We ran HISS on Sn on In's site with added F near the interface of amorphous HfO2 on amorphous In2O3 (3.0 Å into the amorphous In2O3 from interface 1) (remark: one site in one model; shallow levels aren't counted) and found that its lowest-formation-energy charge state with the Fermi level at the valence band edge of amorphous In₂O₃ is 2 e and its q at EF = E_CBM of amorphous In₂O₃ is 0.00 e.